Simulation summary

| crystal | space group | functional | remark | alloy formation enthalpy from the Amm2 parent compounds BaBF5 and SrBF5 [meV atom⁻¹] |
|---|---|---|---|---|
| orthorhombic ordered Ba0.5Sr0.5BF5 | Imm2, orthorhombic | HSE06 hybrid DFT | doubtful: the cell and its end members may not have kept one structure | 1.490 |